Calculated properties

La₂FeIr₄Ga₃ (P-4m2, tetragonal) by r2SCAN (remark: not the ground state) → C13 123.1 GPa, C33 199.9 GPa, C44 38.58 GPa, largest atomic spin magnetic moment 3.266 Bohr magnetons, ν_VRH 0.375, polycrystalline P-wave velocity 4.103 km s⁻¹
CdAl₂Te₄ (P-42m, tetragonal) by LDA → C13 25.90 GPa, C33 48.95 GPa, C44 21.80 GPa, ν_VRH 0.292, polycrystalline P-wave velocity 3.414 km s⁻¹, transverse sound velocity vt of the polycrystalline aggregate 1.852 km s⁻¹
InAl₄As₄Sb (I-4m2, tetragonal), on the lattice of GaAl4As4Sb by r2SCAN → C13 64.34 GPa, C33 113.1 GPa, C44 50.19 GPa, ν_VRH 0.296, polycrystalline P-wave velocity 5.468 km s⁻¹, transverse sound velocity vt of the polycrystalline aggregate 2.946 km s⁻¹
MgAl₃ (I4/mmm, tetragonal), on the lattice of VAl3 by r2SCAN → C13 96.04 GPa, C33 218.6 GPa, C44 71.89 GPa, ν_VRH 0.295, polycrystalline P-wave velocity 8.976 km s⁻¹, transverse sound velocity vt of the polycrystalline aggregate 4.838 km s⁻¹